First-principles data

We ran HSE06 hybrid DFT on an interstitial O atom near the interface of a SiO2 layer on Si(110) (1.7 Å into Si from interface 1, 2 Si bonds at q = 0, 2 Si bonds at q = -2) (remark: one site in one model; a metastable level; its rebonding leaves an atom further out short of a bond; its depth differs with its charge; this method missed its lab check) and found that its vertical transition level relative to the Si valence band maximum, q = -1 → -2 is 1.21 eV, its E_relax after vertical transition (-1 → -2) is 0.26 eV and its ΔQ between the relaxed geometries of charge states -1 and -2 is 2.8 amu^½ Å.